Calculated properties

the reaction Co(cyclo[CCHCHCHCH])* → Co* + cyclo[CCHCHCHCH]* on Al/Co-terminated CoAl(110) / rev-vdW-DF2 (remark: the saddle has no imaginary mode on a rigid slab) / Co-C distance in the transition state (breaking bond): 2.81 Å / net Bader charge on the adsorbate in the transition state: -1.24 e / zero-point correction to the forward barrier: -0.07 eV
reaction Co(Cp)* + H* → Co* + CpH* on Si-terminated CoSi2(111) / rev-vdW-DF2 (remark: the saddle is only one stage's, and another may be higher; DFT didn't follow the whole path) / Co-C distance in the transition state (breaking bond): 2.74 Å / C-H distance in the transition state (forming bond): 1.10 Å / magnitude of the transition state's imaginary frequency (rigid slab): 57 cm-1 / net Bader charge on the adsorbate in the transition state: -0.81 e / zero-point correction to the forward barrier: 0.04 eV